Computed values

Q: What does DFT (PBEsol) give for TiIrAl2 in I-4m2?
A: The average DOS within approximately ±0.2 eV of the Fermi level is 0.461 states/eV per atom and the average Fermi velocity is 4.392 10⁵ m/s.

Task: estimate the r2SCAN meta-GGA result for the (010) surface of InSn5 in Cmmm (7.2 Å film) (remark: doubtful).
Answer: average DOS within approximately ±0.2 eV of the Fermi level 0.748 states/eV per atom

Task: estimate the r2SCAN meta-GGA result for a (001) film of ScPdGa (about 8 Å thick, with Si for the outermost Ga).
Answer: average DOS within approximately ±0.2 eV of the Fermi level 0.494 states/eV per atom

Task: estimate the DFT (PBEsol) result for a trigonal Ru-Co-Ag compound RuCo<sub>2</sub>Ag(11-20) slab in P3m1, #156 (film 7.9 angstroms in thickness).
Answer: average DOS within approximately ±0.2 eV of the Fermi level 1.142 states/eV per atom, spin polarization near the Fermi level -21.31 % and largest local spin magnetic moment μ<sub>spin</sub> 1.871 Bohr magnetons

Task: estimate the DFT-LDA result for orthorhombic chromium carbide (Cr<sub>3</sub>C<sub>2</sub>) in Cmcm, #63.
Answer: average DOS within approximately ±0.2 eV of the Fermi level 0.724 states/eV per atom

Task: estimate the BEEF-vdW result for the (010) facet of monoclinic hafnium niobium molybdenum carbide (HfNb<sub>2</sub>MoC<sub>4</sub>) in C2/m, #12 (film 4.7 angstroms in thickness).
Answer: average DOS within approximately ±0.2 eV of the Fermi level 0.611 states/eV per atom

Q: What does HISS give for monoclinic Ru-Rh-Pt compound Ru<sub>2</sub>Rh<sub>3</sub>Pt<sub>4</sub> in C2/m, #12?
A: The average DOS within approximately ±0.2 eV of the Fermi level is 0.763 states/eV per atom.

Task: estimate the DFT (PBEsol) result for an orthorhombic La-Rh-Sn compound La<sub>2</sub>RhSn<sub>4</sub>(010) slab in Amm2, #38 (film 9.2 angstroms in thickness).
Answer: average DOS within approximately ±0.2 eV of the Fermi level 0.559 states/eV per atom

Q: What does r²SCAN+D3(BJ)+SOC give for an orthorhombic Ba-Zn-Al compound BaZn<sub>2</sub>Al<sub>5</sub>(100) slab in Immm, #71 (film 10.6 angstroms in thickness)?
A: The average DOS within approximately ±0.2 eV of the Fermi level is 0.345 states/eV per atom.

Q: What does HISS give for tetragonal Ti-Bi compound Ti<sub>2</sub>Bi in I4/mmm, #139?
A: The average DOS within approximately ±0.2 eV of the Fermi level is 0.644 states/eV per atom.

Task: estimate the r2SCAN meta-GGA result for the (110) surface of GaGe2Bi in I-42d (10.6 Å film).
Answer: average DOS within approximately ±0.2 eV of the Fermi level 0.162 states/eV per atom

Task: estimate the GAM result for the (110) surface of Y3RhNi in P21/m (13.7 Å film).
Answer: average DOS within approximately ±0.2 eV of the Fermi level 0.919 states/eV per atom

Task: estimate the HSE06 hybrid DFT result for a (11-20) surface slab of cobalt nickel silicide (Co<sub>2</sub>NiSi<sub>3</sub>) (~8 Å thick ({110} of the parent cubic lattice), outermost Co replaced by Pd).
Answer: average DOS within approximately ±0.2 eV of the Fermi level 0.220 states/eV per atom

Task: estimate the r2SCAN meta-GGA result for a trigonal Pt-Ag compound Pt<sub>2</sub>Ag(10-11) slab in P-3m1, #164 (film 13.6 angstroms in thickness).
Answer: average DOS within approximately ±0.2 eV of the Fermi level 0.948 states/eV per atom

Task: estimate the r2SCAN meta-GGA result for monoclinic Zr-Co-Bi compound Zr<sub>3</sub>CoBi in P2<sub>1</sub>/m, #11.
Answer: average DOS within approximately ±0.2 eV of the Fermi level 0.789 states/eV per atom

Q: What does r2SCAN meta-GGA give for a monoclinic Pd-Ag-Sn compound PdAg<sub>4</sub>Sn(100) slab in C2/m, #12 (film 8.6 angstroms in thickness)?
A: The average DOS within approximately ±0.2 eV of the Fermi level is 0.228 states/eV per atom.

Q: What does DFT (PBEsol) give for the (110) surface of MoRuAl in I4mm (6.2 Å film)?
A: The average DOS within approximately ±0.2 eV of the Fermi level is 0.644 states/eV per atom.

Q: What does r2SCAN meta-GGA give for hexagonal Au-Ag compound AuAg<sub>5</sub> in P-62m, #189?
A: The average DOS within approximately ±0.2 eV of the Fermi level is 0.275 states/eV per atom.

Q: What does DFT (PBEsol) give for the (001) surface of Nb10Mo in C2/m (18.5 Å film)?
A: The average DOS within approximately ±0.2 eV of the Fermi level is 1.255 states/eV per atom.

Task: estimate the vdW-DF2 result for a monoclinic Ca-Pd-Sn compound Ca<sub>3</sub>Pd<sub>4</sub>Sn<sub>2</sub>(010) slab in C2/m, #12 (film 4.5 angstroms in thickness) (remark: doubtful).
Answer: average DOS within approximately ±0.2 eV of the Fermi level 0.419 states/eV per atom

Q: What does r2SCAN meta-GGA give for the (0001) facet of trigonal cesium tantalum bromide (Cs<sub>2</sub>TaBr<sub>6</sub>) in P-3m1, #164 (film 6.3 angstroms in thickness)?
A: The average DOS within approximately ±0.2 eV of the Fermi level is 1.236 states/eV per atom.

Task: estimate the r²SCAN+SOC result for tetragonal titanium molybdenum germanide (Ti<sub>2</sub>MoGe<sub>2</sub>) in P4/mbm, #127.
Answer: average DOS within approximately ±0.2 eV of the Fermi level 0.354 states/eV per atom

Q: What does DFT (PBEsol) give for the (100) surface of Ni6SnTeSe in I4mm (7.4 Å film)?
A: The average DOS within approximately ±0.2 eV of the Fermi level is 0.840 states/eV per atom.

Q: What does DFT (PBEsol) give for a (100) surface slab of Sr-Zn-Al compound SrZn<sub>2</sub>Al<sub>2</sub> (thickness t ≈ 8 Å (ordered-cell indices), In substitution at the outermost Al sites) (remark: doubtful)?
A: The average DOS within approximately ±0.2 eV of the Fermi level is 0.555 states/eV per atom.

Q: What does TASK give for Pd5Au2Te in I4/mmm?
A: The average DOS within approximately ±0.2 eV of the Fermi level is 0.573 states/eV per atom.

Task: estimate the r2SCAN meta-GGA result for the (100) facet of orthorhombic tantalum ruthenium arsenide (Ta<sub>2</sub>Ru<sub>5</sub>As) in Pbam, #55 (film 8.1 angstroms in thickness).
Answer: average DOS within approximately ±0.2 eV of the Fermi level 0.753 states/eV per atom

Task: estimate the SCAN+rVV10 result for a rhombohedral V-Mo compound VMo<sub>6</sub>(0001) slab in R-3m, #166 (film 6.3 angstroms in thickness).
Answer: average DOS within approximately ±0.2 eV of the Fermi level 0.918 states/eV per atom

Q: What does HSE06 hybrid DFT give for a (110) surface slab of Sr-Sc-Zn compound SrSc<sub>4</sub>Zn<sub>5</sub> (with a thickness of about 7 Å, orientation given in the ordered crystal's own axes)?
A: The average DOS within approximately ±0.2 eV of the Fermi level is 0.590 states/eV per atom.

Task: estimate the r2SCAN meta-GGA result for an orthorhombic Ti-V-Ir compound TiV<sub>2</sub>Ir(110) slab in Ama2, #40 (film 5.9 angstroms in thickness).
Answer: average DOS within approximately ±0.2 eV of the Fermi level 1.201 states/eV per atom

Task: estimate the DFT-LDA result for a tetragonal Hf-Mn-Rh compound Hf<sub>5</sub>MnRh<sub>4</sub>(101) slab in P4/mmm, #123 (film 9.4 angstroms in thickness) (remark: doubtful).
Answer: average DOS within approximately ±0.2 eV of the Fermi level 0.968 states/eV per atom

Task: estimate the MGGAC result for Hf5Ru4Co in P4/mmm.
Answer: average DOS within approximately ±0.2 eV of the Fermi level 0.348 states/eV per atom

Task: estimate the DFT-LDA result for the (100) surface of Sc3SiN in P4/mbm (12.1 Å film).
Answer: average DOS within approximately ±0.2 eV of the Fermi level 0.972 states/eV per atom